{"formula": "normal-density amorphous SiO2 generated by bond switching", "case": "one CH4 molecule, at one cell's lowest site, centred 3.25 Å from the nearest atom of the undisturbed glass, closest contact H to O 2.41 Å, at rest", "xc": "r2SCAN+rVV10", "remark": "the glass is a bond-switching model", "7th highest harmonic frequency of the guest (host atoms fixed) [1/cm]": 1320, "8th highest harmonic frequency of the guest (host atoms fixed) [1/cm]": 1310, "9th highest harmonic frequency of the guest (host atoms fixed) [1/cm]": 1310, "10th highest harmonic frequency of the guest (host atoms fixed) [1/cm]": 190, "11th highest harmonic frequency of the guest (host atoms fixed) [1/cm]": 160, "12th highest harmonic frequency of the guest (host atoms fixed) [1/cm]": 150}